## monoclinic NbP2Ta (Cm, monoclinic), +1.6% biaxial strain in the (010) plane
DFT-PBEsol results
computed band gap: 0.00 eV

## cubic MnZn (Pm-3m, cubic)
revPBE results
computed band gap: 0.00 eV